DFT results

[HSE06+D3(BJ)] monoclinic TiMo3S7Se (space group Pm), As_S (site 6 of 7), 1 out of 28 (remark: doubtful: it includes the strain energy of another functional's geometry): substitution energy = 2.34 eV
[HSE06] tetragonal LaSc5Al4 (space group P4/mmm), Ba_La, 1 out of 4: substitution energy = 1.11 eV
[PBEsol] monoclinic HfSnGe2O8 (space group Pm), F_O (site 6 of 8), 1 out of 32: substitution energy = 0.13 eV
[r2SCAN+SOC] tetragonal CaPd2Au4 (space group I4/mmm), Cd_Pd, 1 out of 8 (remark: doubtful: it includes the strain energy of another functional's geometry): substitution energy = -0.44 eV
[r2SCAN] orthorhombic YTiNO2 (space group I212121), C_N, 1 out of 8: substitution energy = 4.30 eV
[r2SCAN+rVV10] alpha-CdP2, Mn_P (site 2 of 2), 1 out of 16: substitution energy = 2.08 eV
[GAM] Ge3N4 (space group P31c), Zn substituting for Ge (site 1 of 2), 1 in 12 (remark: doubtful: it includes the strain energy of another functional's geometry): substitution energy = 3.81 eV
[HSE06] rhombohedral Ti4TaV3C4 (space group R3m), Zr_Ti (site 2 of 2), 1 out of 8: substitution energy = 0.35 eV
[PBEsol] cubic AgTlGeF6 (space group F-43m), B_Ge, 1 out of 4: substitution energy = 3.26 eV
[PBEsol] trigonal MgCu8In3 (space group P3m1), Ge_In (next to 12 Cu, 3 In and 1 Mg), 1 out of 9: substitution energy = 0.42 eV
[PET-OMat-S (machine-learned potential)] orthorhombic Cs2TlSb (space group Imm2), Si_Sb, 1 out of 9: substitution energy = 1.90 eV
[r2SCAN+SOC] HfZr3C2N2 (space group Pmm2), Ti substituting for Zr (site 3 of 3), 1 in 12 (remark: doubtful: it includes the strain energy of another functional's geometry): substitution energy = 0.36 eV
[PET-OMat-S (machine-learned potential)] trigonal In7GaP6As2 (space group P3m1), Sn_In (site 7 of 7), 1 out of 21: substitution energy = 0.64 eV
[MS0] β-KSiH3 (space group Pnma), Ge_Si, 1 out of 8 (remark: doubtful: it includes the strain energy of another functional's geometry): substitution energy = 0.05 eV
[r2SCAN] tetragonal zircon BiVO4, Br_O, 1 out of 24: substitution energy = 3.39 eV
[rev-vdW-DF2] Sr2Ag4ZnSn3 (space group C222), Ba substituting for Sr, 1 in 6 (remark: doubtful: it includes the strain energy of another functional's geometry): substitution energy = -0.20 eV
[PET-OMat-S (machine-learned potential)] monoclinic Ga3AlSeTe5 (space group Cm), As_Te (site 2 of 5), 1 out of 15: substitution energy = 0.54 eV
[PET-OMat-S (machine-learned potential)] trigonal BaScP2O8 (space group P-3m1), Sb_P, 1 out of 6: substitution energy = 5.37 eV
[r2SCAN+D3(BJ)] wolframite-type InVO4, C_O (4-fold site), 1 out of 32 (remark: doubtful: it includes the strain energy of another functional's geometry): substitution energy = 6.59 eV
[MACE-MPA-0 (machine-learned potential)] orthorhombic Al2SiO5 (space group Pnnm), C_O (site 4 of 4), 1 out of 20: substitution energy = 7.87 eV
[LDA] monoclinic Ga6AlAs4Sb3 (space group Cm), Bi_Sb (site 3 of 3), 1 out of 9 (remark: doubtful: it includes the strain energy of another functional's geometry): substitution energy = 0.47 eV
[SevenNet-0+D3(BJ) (machine-learned potential)] rhombohedral ordered Sb2Se0.5Te2.5 (space group R3m), S_Se, 1 out of 4: substitution energy = 0.06 eV
[MS-PBEl] 2H-BaNiO3 (space group P63/mmc), Be_O, 1 out of 18 (remark: doubtful: it includes the strain energy of another functional's geometry): substitution energy = 0.94 eV
[r2SCAN+D4] tetragonal ordered Cd0.5Zn0.5O (space group I-42d), Ga_Zn, 1 out of 8: substitution energy = -1.13 eV
[HSE06] hexagonal Ti6PtSn2 (space group P-62m), Cd_Sn, 1 out of 6 (remark: doubtful): substitution energy = 1.52 eV
[PET-MAD-S 1.6 (machine-learned potential)] cubic Hf4Co7Ge6 (space group Im-3m), Ta_Hf, 1 out of 8: substitution energy = 1.27 eV
[rMS-RPBEl] GaAl2N2As (space group P3m1), Cd substituting for Al (site 3 of 4), 1 in 16 (remark: doubtful: it includes the strain energy of another functional's geometry): substitution energy = 2.02 eV
[PET-MAD-S 1.6 (machine-learned potential)] triclinic Cd4Zn2STe5 (space group P1), Al_Zn (site 1 of 2), 1 out of 6: substitution energy = 0.26 eV
[MACE-MPA-0+D3(BJ) (machine-learned potential)] perovskite YGaO3 (space group Pnma), Al_Ga, 1 out of 8: substitution energy = -2.96 eV
[PET-OMAD-S (machine-learned potential)] triclinic Ga3Al5P4As4 (space group P1), Sn_Ga (site 3 of 3), 1 out of 6: substitution energy = 0.72 eV
[HSE06] hexagonal Ti4ZnInO2 (space group P-6m2), Pb_Ti (site 1 of 2), 1 out of 16: substitution energy = 2.61 eV
[PET-OMat-S (machine-learned potential)] Mg6Sn5Bi (space group C2/m), Sb substituting for Sn (site 3 of 3), 1 in 10 (remark: doubtful: it relaxed to a cell whose proportions differ from the given one's by over 8%): substitution energy = -0.17 eV